formula  space group  system  theory  length of lattice vector a [Å]  c [Å]  avg. dopant–NN distance (13 neighbors) [Å]  relative change in volume per atom [%]
UNCl  P4/nmm  Se on the Cl site, 6.25% Se doping  DFT-PBEsol  3.814  6.951  3.180  -0.329